DFT results

Ge(100)-(2×1) with Cl-saturated dimers (1 Cl on each dimer Ge), recoil ejection of Cl from the surface, PKA: outermost Cl, Cl-Ge bonds to the surface: 1, polar angle 25° from the outward normal, random unblocked azimuth, 1.28 nm² cell, 0 K
functional: r2SCAN meta-GGA
remark: Bader's method divides the host's own bonds unreliably
mean partial charge from Bader analysis on the germanium attached to it before momentum transfer: 0.48 e